First-principles data

Compound  Case  Theory  Remark  Result
a-GaZnO (Ga:Zn = 5:1)  Ga atom (bonded to 4 O; 3.39 Å from the defect) at interstitial H (charge +1; as a hydroxyl; nearest metals Ga at 2.4 Å, Ga at 2.6 Å, Ga at 2.6 Å, Ga at 2.8 Å and Ga at 3.4 Å)  r2SCAN meta-GGA  not checked against measurements; a learned potential made the glass; includes a lasting rearrangement of the glass; without the cell's charged background, about 0.2 eV higher per unit of positive charge; with the core hole its sign may differ  Ga 1s binding energy shift in the initial-state approximation, relative to the Ga mean in the pristine film -0.39 eV; initial-state gallium 1s core-electron binding energy minus that of the same atom without the defect -0.04 eV
loss of one Cl atom from adsorbed SiH₂Cl₂ to the Rh(111) surface, leaving SiH₂Cl* and Cl*  -  harmonic transition-state theory on r²SCAN+rVV10//rev-vdW-DF2  the same calculation in rev-vdW-DF2 missed its lab check on barriers; it probably has a faster way to split; only an estimate, as no saddle converged; the slab's lower magnetic state isn't used; a reactant or product has no intact minimum  common logarithm of the rate constant of the back reaction in s⁻¹ per site, at 300 °C and unit coverages -2.8
bare Cu(100)  ordered monolayer of the phosphonic acid C18H39O3P (R-PO(OH)2 → RPO3* + H2, R = octadecyl), 4.51 molecules per nm², 2 per cell  BEEF-vdW on rev-vdW-DF2 geometries  this kind of calculation missed its lab check; such changes were mostly too negative  work function change upon coating 0.21 eV
amorphous oxide with a metal composition of In:Ga:Zn = 2:1:3  O atom (bonded to 1 In, 1 Ga and 2 Zn; 3.70 Å from the defect) at an O vacancy holding two H (charge +2; as one H on metal and a hydroxyl; the missing O was bonded to 1 In and 3 Zn; nearest metals Zn at 1.7 Å, Zn at 2.2 Å, Zn at 2.2 Å, In at 2.5 Å and Zn at 3.0 Å)  r2SCAN meta-GGA  such values missed their lab check; a learned potential made the glass  ¹⁷O C_Q -3.15 MHz; quadrupolar asymmetry parameter ηQ 0.64
hydroxylated monoclinic HfO₂(1̄11) surface with 2.3 terminal and 2.3 bridging OH groups per nm²  reaction O-H* + Hf(NMe2)4 → O-Hf(NMe2)3* + HNMe2 (Hf(NMe2)4 = tetrakis(dimethylamido)hafnium), slab cell with a surface area of 1.31 nm²  r²SCAN+rVV10  this method missed its lab check on barriers  activation energy from the adsorbed state 0.27 eV; apparent barrier (transition state vs. separated reactants) -2.85 eV
GaN  Znᵢ, charge +2, defect conc. 1E20 cm-3, w/o free-carrier scattering  PBEsol (partly with r²SCAN force constants) + T-matrix and Boltzmann transport  the same calculation in r2SCAN missed its lab check on dopants that give free carriers; the defect's scattering is probably a little low  κL (⊥ c, 300 K) 95.7 W/m·K; κph(300 K) along c 90.4 W/m·K
CsCl-type RuAl(110) / MnP-type NiSi(010) junction  bottom layer named first, 9:4 surface-cell coincidence, residual strain ≤ 2%, close-packed rows at 9° to those of the preceding crystal  RPBE  the same calculation in r2SCAN missed its lab check; an idealized interface; a lower structure may exist  work of adhesion (W_adh) between the lower RuAl slab and the upper NiSi slab 3.44 J m-2
gas-phase reaction GeH3Br → GeH2 + HBr  -  transition-state theory on ωB97M-V  not checked against measurements  log10 k∞ (s⁻¹) at 200 °C -10.0; log10 k∞ (s⁻¹) at 300 °C -5.8; log10 k∞ (s⁻¹) at 400 °C -2.8